Simulation summary

r2SCAN predicts that monoclinic Mn₂Pd₂PtCu₂ (C2/m) has a magnitude of the Pd quadrupole coupling constant of 45.3 MHz, a maximum palladium nuclear quadrupole resonance (NQR) frequency of 13.3 MHz, a Vzz(Cu) of 0.43 ×10²¹ V/m², an EFG asymmetry (Cu) of 0.50, a magnitude of the Cu quadrupole coupling constant of 2.28 MHz and a maximum copper nuclear quadrupole resonance (NQR) frequency of 1.19 MHz.